First-principles data

r2SCAN meta-GGA run on InGaZnO₄ in the amorphous phase, In atom (bonded to 5 O; 3.88 Å from the defect) at interstitial H (charge -1; as H on metal; nearest metals Ga at 1.6 Å, Zn at 1.8 Å, Zn at 2.9 Å, Ga at 3.1 Å and Zn at 3.5 Å) (remark: not checked against measurements; a learned potential made the glass; usually not the lowest form at this charge; includes a lasting rearrangement of the glass; without the cell's charged background, about 0.2 eV higher per unit of positive charge; with the core hole its sign may differ) finished: initial-state In 1s binding-energy shift (relative to its element's mean in the defect-free film) = -0.05 eV, initial-state In 1s binding-energy shift (relative to the same atom without the defect) = -0.05 eV
r2SCAN meta-GGA run on amorphous multicomponent oxide with In, Ga and Zn cations in a mole ratio of 10:1:1, In atom (bonded to 5 O; 3.81 Å from the defect) at an O vacancy (charge +2; the missing O was bonded to 3 In; nearest metals In at 1.9 Å, In at 2.2 Å, In at 2.6 Å, In at 3.5 Å and In at 3.7 Å) (remark: not checked against measurements; a learned potential made the glass; the structure isn't a minimum in HSE06; includes a lasting rearrangement of the glass; without the cell's charged background, about 0.2 eV higher per unit of positive charge; with the core hole its sign may differ) finished: initial-state In 1s binding-energy shift (relative to its element's mean in the defect-free film) = 0.12 eV, initial-state In 1s binding-energy shift (relative to the same atom without the defect) = 0.01 eV